DFT results

monoclinic HfO2 (space group P2_1/c, monoclinic), Ir replacing Hf (IrHf), 0 charge state, S = 1/2, symmetry close to C1 by DD-PBE0 on HSE06 geometries => spin population summed over all Hf atoms 0.02 electrons, spin population summed over all Ir atoms 0.74 electrons, spin population summed over all O atoms 0.24 electrons